DFT results

Crystal	Space group	Theory	off-diagonal share of the phonon thermal conductivity at 300 K in an r2SCAN+U BTE calculation [%]	Frequency-normalised mean phonon broadening at 300 K in r2SCAN+U with van der Waals interactions [%]
CuGa2(SeO3)4	P21/c	Boltzmann equation in r2SCAN+U+rVV10	15.00	2.3